Computed values

Ti4HgPbC2 (P-6m2, No. 187), neutral titanium vacancy (site 1 of 2), vs. pure elements, 32 atoms/cell
functional: DFT-r2SCAN
E_f: 3.8 eV

ThAl4C4 (I4/m), neutral C vacancy, 27-atom cell, from the pure elements
functional: PET-OMat-S (machine-learned potential)
E_f: 1.0 eV

ordered Mg0.2Cd0.6Hg0.2Te (Imm2, No. 44), neutral tellurium vacancy (site 3 of 5), vs. pure elements, 30 atoms/cell
functional: PET-OMat-S (machine-learned potential)
E_f: 2.8 eV

Mg (Fm-3m), neutral Mg vacancy, 27-atom cell, from the pure elements
functional: PET-OMat-S (machine-learned potential)
E_f: 0.8 eV
observed: Mg (P63/mmc): vacancy formation energy 0.89 eV (single-vacancy assignment uncertain)

ordered W0.5Mo0.5S1.5Te0.5 (P3m1, No. 156), neutral native sulfur interstitial, vs. pure elements, 36 atoms/cell
functional: DFT-PBE
remark: doubtful: it includes the strain energy of another functional's geometry
E_f: 2.9 eV

In3NPAs (P3m1, No. 156), neutral arsenic vacancy, vs. pure elements, 24 atoms/cell
functional: DFT-r2SCAN
E_f: 1.7 eV

ordered BaZr0.5Hf0.5O3 (P4/mmm, No. 123), neutral oxygen vacancy (next to 2 Hf), vs. pure elements, 30 atoms/cell
functional: PBE+rVV10L
remark: doubtful: it includes the strain energy of another functional's geometry
E_f: 6.8 eV

L12 LuGa3, neutral gallium vacancy, supercell size: 32 atoms, chemical potential limit: Lu-rich
functional: DFT-r2SCAN
E_f: 0.3 eV

HfTe2 (P-3m1), neutral Te interstitial, 27-atom cell, Hf-rich
functional: PBE+D3(BJ)
E_f: 4.4 eV

ordered In0.5Ga0.5Se0.75Te0.25 (P1, No. 1), neutral selenium on the tellurium site, +1% biaxial strain in the (100) plane of the ordered structure, 32-atom supercell, referenced to the pure elements
functional: DFT (LDA)
remark: doubtful: it includes the strain energy of another functional's geometry
E_f: -0.4 eV

CuPt-ordered Ga2AsSb (R3m), neutral Ga interstitial, 28-atom cell, from the pure elements
functional: DFT-PBE
E_f: 1.6 eV

C14 Be2Mo (P63/mmc, No. 194), neutral molybdenum on the beryllium site (site 2 of 2), supercell size: 36 atoms, chemical potential limit: Be-rich
functional: DFT-r2SCAN
remark: doubtful: it includes the strain energy of another functional's geometry
E_f: 4.5 eV